Crystal  Space group  Functional  E_f [eV per atom]
CdInIO6  P-31c, No. 163  DFT-r2SCAN  -0.99
PdC6N2H18Cl2  C2/m, No. 12  r2SCAN+rVV10  -0.31
La2MgPt3Sn4 intermetallic  P-4m2, No. 115  DFT-r2SCAN  -0.91
Sr6PuO8 (strontium plutonium oxide)  Fm-3m, No. 225  r2SCAN+U  -3.14
Na3Au(S2O3)2·2H2O  P21/c  DFT-r2SCAN  -1.31
C9H18F3O3STe2  P-1  r2SCAN+rVV10  -0.46
CsNiGaF6 (cesium nickel gallium fluoride)  P312, No. 149  r2SCAN+U  -2.79
ordered ScHf0.75Zr0.25  C2/m, No. 12  DFT-r2SCAN  0.07
ScHfNi10 intermetallic  Pmmm, No. 47  DFT-r2SCAN  -0.26
MgPuI6 (magnesium plutonium iodide)  P-31m, No. 162  r2SCAN+rVV10  -1.11
LiIrSb (lithium iridium antimonide)  P4/nmm, No. 129  DFT-r2SCAN  -0.48
Rb2Al2P2O  C2/m, No. 12  DFT-r2SCAN  -1.33
YGaSn2 intermetallic  P4/mmm, No. 123  DFT-r2SCAN  -0.45
Y6Zn23 intermetallic  Fm-3m, No. 225  DFT-r2SCAN  -0.36
Nb2CuGa intermetallic  P4/mmm, No. 123  DFT-r2SCAN  -0.18
MgPtO3 (magnesium platinum oxide)  Cmcm, No. 63  DFT-r2SCAN  -1.51
Bi3ReO8  I213  DFT-r2SCAN  -1.53
Rb2CaF4 (rubidium calcium fluoride)  I4/mmm, No. 139  DFT-r2SCAN  -3.47
Fe2PtAl3 intermetallic  P4/mmm, No. 123  DFT-r2SCAN  -0.47
Zr3SnCN  P-3m1  DFT-r2SCAN  -1.20
HgSn2I4  R-3m  r2SCAN+rVV10  -0.39
SrAmTiO4 (strontium americium titanium oxide)  I4mm, No. 107  r2SCAN+U  -3.30
Sr8Ag2Au intermetallic  C2/m, No. 12  DFT-r2SCAN  -0.23
Na2FeO3 (sodium iron oxide)  C2/m, No. 12  r2SCAN+U  -1.62
SrAm2Ti2O7 (strontium americium titanium oxide)  I4/mmm, No. 139  r2SCAN+U  -3.33
AgCu6VMo5O24  P1, No. 1  DFT-r2SCAN  -1.62
CoPd3Zn4 intermetallic  P4/mmm, No. 123  DFT-r2SCAN  -0.42
Ca2Cu3Ge5 (calcium copper germanide)  Ibam, No. 72  DFT-r2SCAN  -0.34
Tc2P3 (technetium phosphide)  C2/m, No. 12  DFT-r2SCAN  -0.60
CeSe4Br6  P-1, No. 2  r2SCAN+rVV10  -0.83
Tl2Cr3Se6 (thallium chromium selenide)  C2/m, No. 12  DFT-r2SCAN  -0.73
PdCu2Sn4  R-3m  DFT-r2SCAN  -0.10